{"formula": "ordered In₀.₈Al₀.₂P₀.₈Sb₀.₂", "sg": "R3m", "xc": "PET-MAD-S 1.6 (machine-learned potential)", "mean atomic volume [Å^3/atom]": 26.2}